Calculated properties

(010) ordered Sr<sub>0.5</sub>Ca<sub>0.5</sub>O<sub>2</sub> surface (space group C2/m), 7.1 Å film by DFT (r2SCAN) => γ<sub>surf</sub> 0.72 J m-2
(110) Al<sub>5</sub>CuNi<sub>3</sub>Ir surface (space group P4mm), 8.2 Å film by MACE-MPA-0 (machine-learned potential) => γ<sub>surf</sub> 1.44 J m-2
(100) TlHF<sub>2</sub> surface (space group I4/mcm), 8.8 Å film by DFT-PBEsol => γ<sub>surf</sub> 0.16 J m-2
ScPdP (space group Pnma), (010) surface, 7.6 Å film by DFT-PBEsol => γ<sub>surf</sub> 1.90 J m-2
(100) YLaSbO<sub>2</sub> surface (space group I4mm), 5.9 Å film by DFT-PBEsol => γ<sub>surf</sub> 0.92 J m-2
(10-10) Cu<sub>2</sub>NiPd surface (space group R-3m), 6.7 Å film by DFT (r2SCAN) (remark: doubtful) => γ<sub>surf</sub> 1.78 J m-2
B2NP (space group P-4m2), (100) surface, 13.0 Å film by BEEF-vdW => γ<sub>surf</sub> 1.16 J m-2
(110) WTi<sub>2</sub> surface (space group I4/mmm), 9.0 Å film by optB88-vdW (remark: doubtful: it includes the strain energy of another functional's geometry) => γ<sub>surf</sub> 2.20 J m-2
In3Te (space group P4/mmm), (110) surface, 13.9 Å film by DFT-PBEsol => γ<sub>surf</sub> 0.36 J m-2
(100) CuAgCs<sub>2</sub>Br<sub>6</sub> surface (space group I4/mmm), 3.7 Å film by MACE-MPA-0 (machine-learned potential) => γ<sub>surf</sub> 0.10 J m-2
TlCoBiCl6 (space group P312), (11-20) surface, 13.4 Å film by r2SCAN+rVV10 (remark: doubtful: it includes the strain energy of another functional's geometry) => γ<sub>surf</sub> 0.22 J m-2
Ti2Ru5Al3 (space group P2/m), (110) surface, 8.3 Å film by PET-OMat-S (machine-learned potential) => γ<sub>surf</sub> 2.56 J m-2